First-principles data

[PBE+D3] Al5C3Ga7 (P1, no. 1) (remark: doubtful: it includes the strain energy of another functional's geometry): enthalpy of mixing ΔH_mix from the R-3m end members Ga4C and Al4C = -11.57 meV per atom
[PBE+D3] Al4C3Ga8 (C2, no. 5) (remark: doubtful: it includes the strain energy of another functional's geometry): enthalpy of mixing ΔH_mix from the R-3m end members Ga4C and Al4C = -23.58 meV per atom